Computed values

r2SCAN gives the (311) facet of CsLiGe2 in Fd-3m (remark: may be polar) a specific surface energy of 0.40 J m⁻².
r2SCAN gives ScFeGeTe in P3m1 a K0 of 61 GPa.
r2SCAN+U predicts that MgFe4V2O12 in Cm has a formation energy from the elements of -1.99 eV atom⁻¹.
HSE06+D3 gives CoThCl6 in Pnna a calculated Eg^dir of 4.49 eV and a density of 3.55 g/cm3.